DFT results

compound, system, theory, remark, initial-state In 1s binding energy relative to the average for indium in the defect-free film [eV], "ΔE_B(In 1s, initial state) with respect to the same site in the defect-free cell [eV]"
non-crystalline In–Ga–Zn oxide with [In]:[Ga]:[Zn] = 5:1:3, "In atom (neighbours O at 2.04, 2.10, 2.17, 2.29 and 2.34 Å; nearest metal Zn at 3.05 Å; 2.49 Å from the defect) at interstitial H (charge +1; as a hydroxyl; nearest metals In at 2.5 Å, In at 2.6 Å, In at 2.7 Å, In at 2.7 Å and In at 3.0 Å)", DFT-r2SCAN, "not checked against measurements; a learned potential made the glass; without the cell's charged background, about 0.2 eV higher per unit of positive charge; with the core hole its sign may differ", 0.89, 0.46
non-crystalline In–Ga–Zn oxide with [In]:[Ga]:[Zn] = 2:1:1, "In atom (neighbours O at 2.05, 2.07, 2.19, 2.19 and 2.35 Å; nearest metal In at 3.21 Å; 2.08 Å from the defect) at an O vacancy (charge +2; the missing O was bonded to 1 In and 2 Ga; nearest metals In at 2.1 Å, Ga at 2.6 Å, Ga at 2.7 Å, Zn at 3.2 Å and In at 3.3 Å)", DFT-r2SCAN, "not checked against measurements; a learned potential made the glass; without the cell's charged background, about 0.2 eV higher per unit of positive charge; with the core hole its sign may differ", 0.84, 0.78
amorphous In-Ga-Zn oxide (In:Ga:Zn = 4:1:1), "In atom (bonded to 6 O; 3.60 Å from the defect) at interstitial H (charge -1; as H on metal; nearest metals In at 1.7 Å, In at 2.1 Å, In at 3.1 Å, Ga at 3.2 Å and Ga at 3.4 Å)", DFT-r2SCAN, "not checked against measurements; a learned potential made the glass; usually not the lowest form at this charge; without the cell's charged background, about 0.2 eV higher per unit of positive charge; with the core hole its sign may differ", 0.10, -0.05
non-crystalline In–Ga–Zn oxide with [In]:[Ga]:[Zn] = 4:2:3, "In atom (bonded to 5 O; to 6 O without the defect; 2.77 Å from the defect) at an O vacancy holding two H (charge +2; as one H on metal and a hydroxyl; the missing O was bonded to 3 In and 1 Zn; nearest metals In at 2.0 Å, Zn at 2.1 Å, In at 2.3 Å, In at 2.7 Å and Ga at 3.1 Å)", DFT-r2SCAN, "not checked against measurements; a learned potential made the glass; without the cell's charged background, about 0.2 eV higher per unit of positive charge; with the core hole its sign may differ", 0.27, 0.47
amorphous-phase InGaZnO₄, "In atom (bonded to 6 O; 3.73 Å from the defect) at interstitial H (charge +1; as a hydroxyl; nearest metals In at 2.6 Å, In at 2.6 Å, In at 2.8 Å, Ga at 3.3 Å and In at 3.3 Å)", DFT-r2SCAN, "not checked against measurements; a learned potential made the glass; without the cell's charged background, about 0.2 eV higher per unit of positive charge; with the core hole its sign may differ", -0.02, 0.01
amorphous In-Zn oxide (In:Zn = 2:1), "In atom (bonded to 4 O and 1 H; to 6 O without the defect; 2.02 Å from the defect) at an O vacancy holding one H (charge -1; as H on metal; the missing O was bonded to 3 In; nearest metals In at 2.0 Å, In at 2.0 Å, In at 2.2 Å, In at 3.3 Å and In at 3.8 Å)", DFT-r2SCAN, "not checked against measurements; a learned potential made the glass; the structure isn't a minimum in HSE06; it may ionize in a larger cell; metals trap two of the electrons, and in HSE06 such forms are almost never as stable as charge +1; includes a lasting rearrangement of the glass; without the cell's charged background, about 0.2 eV higher per unit of positive charge; with the core hole its sign may differ", 0.26, 0.65
amorphous-phase In₂O₃, "In atom (bonded to 6 O; 3.66 Å from the defect) at an O vacancy (charge +2; the missing O was bonded to 3 In; nearest metals In at 2.5 Å, In at 2.7 Å, In at 2.8 Å, In at 2.9 Å and In at 3.6 Å)", DFT-r2SCAN, "not checked against measurements; a learned potential made the glass; without the cell's charged background, about 0.2 eV higher per unit of positive charge; with the core hole its sign may differ", -0.09, 0.00
"indium zinc oxide (amorphous, 1 In per 1 Zn)", "In atom (bonded to 5 O; 2.65 Å from the defect) at interstitial H (charge -1; as a hydroxyl; nearest metals In at 2.6 Å, In at 2.7 Å, In at 2.7 Å, Zn at 2.9 Å and Zn at 3.1 Å)", DFT-r2SCAN, "not checked against measurements; a learned potential made the glass; metals trap two of the electrons, and in HSE06 such forms are almost never as stable as charge +1; includes a lasting rearrangement of the glass; without the cell's charged background, about 0.2 eV higher per unit of positive charge; with the core hole its sign may differ", 0.31, -0.01